Computed values

compound, space group, system, method, remark, result
Fr3Cu3As2, R-3m, "substitutional Ge impurity at the As site, substitution level 1/8", r2SCAN+D3(BJ)-ATM, -, net spin magnetization integrated over the cell 1 μB; maximum site-projected spin moment 0.156 μB
scheelite-type BaMoO4, I41/a, "Ce substituting for Ba, 1 in 4", DFT (r2SCAN), -, net spin magnetization integrated over the cell 2 μB; maximum site-projected spin moment 0.931 μB
β-Al2TiO5, Cmcm, "substitutional Ni impurity at the Al site, 12.5% Ni doping", DD-RSH-CAM, -, net spin magnetization integrated over the cell 1 μB
MgNbOsGa, F-43m, "Sc substituting for Mg, 1 in 8", MN15-L, "doubtful: the moment doesn't fit the electron count, so bands are partly filled on this k-mesh", net spin magnetization integrated over the cell 0.778 μB; maximum site-projected spin moment 0.304 μB
W4MoO12, I4/mmm, "neutral W vacancy, 34-atom host supercell", DFT (LDA), doubtful, net spin magnetization integrated over the cell 1.539 μB
LiSrCrF6, P312, "neutral F interstitial, 27-atom cell", DFT (r2SCAN), -, net spin magnetization integrated over the cell 8.001 μB; maximum site-projected spin moment 2.846 μB
CuSiF6, P-1, "neutral F vacancy (site 1 of 3), 32-atom host supercell", DFT (r2SCAN), "doubtful: the moment doesn't fit the electron count, so bands are partly filled on this k-mesh", net spin magnetization integrated over the cell 1.764 μB; maximum site-projected spin moment 0.721 μB
Na2MnSiSe4, P-4, "neutral Mn vacancy (site 2 of 2), 32-atom host supercell", r2SCAN+rVV10, -, net spin magnetization integrated over the cell 5 μB; maximum site-projected spin moment 4.472 μB
Ba4O3, P-43m, "P substituting for O, 1 in 12", DFT-PBEsol, doubtful, net spin magnetization integrated over the cell 0.185 μB; maximum site-projected spin moment 0.002 μB
Rb2LiRhH6, P-3m1, "neutral Rh vacancy, 60-atom host supercell", DFT (LDA), -, net spin magnetization integrated over the cell 3 μB; maximum site-projected spin moment 0.113 μB
kaliochalcite (KH3Cu2S2O10), -, "substitutional Au impurity at the Cu site, substitution level 1/4", r2SCAN+D3(BJ), "doubtful: a missing or small moment may come from starting with too little spin, or none", net spin magnetization integrated over the cell 2 μB
Ba5Au2O8, I4/mmm, "Co substituting for Au, 1 in 4", DFT (r2SCAN), -, net spin magnetization integrated over the cell 2 μB; maximum site-projected spin moment 1.686 μB
NiAlS2, I-42d, "neutral Li interstitial, 32-atom host supercell", hybrid DFT (HSE06), -, net spin magnetization integrated over the cell 7 μB; maximum site-projected spin moment 0.950 μB
CaZrF6, Cmme, "Na substituting for Ca, 1 in 4", DFT-PBEsol, "doubtful: the moment doesn't fit the electron count, so bands are partly filled on this k-mesh", net spin magnetization integrated over the cell 0.868 μB; maximum site-projected spin moment 0.104 μB
ZnTe2V2O10, P-1, "neutral O vacancy (site 1 of 5), 30-atom host supercell", DFT-PBEsol, -, net spin magnetization integrated over the cell 2 μB
Hf2Sn2S5Se3, P3m1, "neutral S vacancy (site 5 of 5), 48-atom cell", r2SCAN+D3(BJ), "doubtful: the moment doesn't fit the electron count, so bands are partly filled on this k-mesh", net spin magnetization integrated over the cell 1.527 μB; maximum site-projected spin moment 0.166 μB
Sr2GeO4, P2_1/c, "substitutional P impurity at the O site (site 1 of 4), substitution level 1/16", r2SCAN+rVV10, -, net spin magnetization integrated over the cell 1 μB; maximum site-projected spin moment 0.393 μB
BaSrCl4, R-3m, "O substituting for Cl (10-fold site), 1 in 16", DFT (r2SCAN), -, net spin magnetization integrated over the cell 0.998 μB; maximum site-projected spin moment 0.742 μB
rock-salt BaO, Fm-3m, "substitutional As impurity at the O site, substitution level 1/16", BLYP, -, net spin magnetization integrated over the cell 1 μB; maximum site-projected spin moment 0.628 μB
SrBiO3, R3, "neutral Li interstitial, 30-atom host supercell", TM, -, net spin magnetization integrated over the cell 1 μB; maximum site-projected spin moment 0.165 μB
Pb3TeO4I2, C2, "neutral I-on-Pb antisite (site 2 of 3), 30-atom host supercell", DFT-PBEsol, "doubtful: the moment doesn't fit the electron count, so bands are partly filled on this k-mesh", net spin magnetization integrated over the cell 0.668 μB; maximum site-projected spin moment 0.183 μB
K2SrZn2S4, C2/m, "substitutional Sb impurity at the S site (3-fold site), substitution level 1/24", DFT-PBEsol, -, net spin magnetization integrated over the cell 1 μB; maximum site-projected spin moment 0.286 μB
Cu2HgGeS3Se, Cm, "substitutional In impurity at the Hg site, substitution level 1/4", hybrid DFT (HSE06), doubtful, net spin magnetization integrated over the cell 0.250 μB; maximum site-projected spin moment 0.053 μB
BaOsF6, R-3m, "substitutional Pb impurity at the Ba site, substitution level 1/4", DFT-PBEsol, -, net spin magnetization integrated over the cell 8 μB; maximum site-projected spin moment 1.146 μB
CsBe2I5, C2, "substitutional Te impurity at the I site (site 1 of 3), substitution level 1/20", TM, -, net spin magnetization integrated over the cell 1 μB; maximum site-projected spin moment 0.419 μB
Li2MgI4, Cmmm, "substitutional Se impurity at the I site (5-fold site), substitution level 1/16", DFT (r2SCAN), -, net spin magnetization integrated over the cell 1 μB
Ca2SnO4, Pbam, "substitutional Na impurity at the Sn site, substitution level 1/4", r2SCAN+D3(BJ), -, net spin magnetization integrated over the cell 3 μB; maximum site-projected spin moment 0.713 μB
BaAu2O2, I4_1/amd, "neutral H interstitial, 30-atom host supercell", DFT-PBEsol, doubtful, net spin magnetization integrated over the cell 0.333 μB; maximum site-projected spin moment 0.042 μB
Ba3Sc2Sb4, C2/m, "neutral Sb vacancy (3-fold site), 36-atom host supercell", MS0, -, net spin magnetization integrated over the cell 1.002 μB; maximum site-projected spin moment 0.152 μB
L12 Pd3Sn, -, "substitutional Rh impurity at the Sn site, substitution level 1/8", N12-SX, doubtful, net spin magnetization integrated over the cell 0.013 μB; maximum site-projected spin moment 0.004 μB
Co5Pt6Ni, Immm, "neutral Pt vacancy (next to 7 Co, 1 Ni and 4 Pt), 36-atom cell", DFT (r2SCAN), doubtful, net spin magnetization integrated over the cell 40.86 μB
AgNCO, P2_1/m, "substitutional Co impurity at the Ag site, substitution level 1/8", r2SCAN+D3(BJ), -, net spin magnetization integrated over the cell 2 μB; maximum site-projected spin moment 1.815 μB